Simulation summary

Formula	Symmetry	Method	Remark	E_f [eV per atom]	measured
TaNi2Ag	P4/mmm	RPA@r2SCAN	-	0.01	-
TaV3C2N2	P3m1	PBEsol	-	-0.70	-
LaZrC	Pmmn	HSE06	doubtful: it includes the strain energy of another functional's geometry	-0.50	-
Sc2Br4ICl	Cm	rVV10	-	-2.01	-
K2TlAsCl6	R3	MS-PBEl	-	-1.25	-
Cd3Zn2S3Se2	R3m	LDA	-	-0.68	-
Cs3RbCl4	Cmmm	MS1	-	-2.10	-
Y6P3TeS2	C2/m	r2SCAN	-	-2.02	-
ZnInAlSe3Te	P1	SCAN	doubtful: it includes the strain energy of another functional's geometry	-0.72	-
potassium calcium bromide	Cmcm	mBEEF	-	-2.28	-
Cu3Sc3SeS5	P31m	PET-OMat-S (machine-learned potential)	-	-1.07	-
CaZnSn	P63/mmc	PBEsol	-	-0.52	-
KHSe	R3m	PBEsol	-	-0.69	KHSe (R-3m): formation enthalpy -35.9 kcal/mol, or -0.519 eV/atom (298 K)
Ga2Al2Te5Se	P1	r2SCAN	-	-0.53	-
Cs2NaP	P63/mmc	r2SCAN	-	-0.36	-
HfTaV	Imma	r2SCAN	-	0.08	-